formula  system  functional  intensity-weighted band center in the harmonic approximation [cm⁻¹]
H-passivated Si(111) surface with one H bonded to each top-layer Si  band of the bend of SiH bonded to three Si (18 modes per cell), computational cell 1.2 nm² in area  DFT-PBEsol  589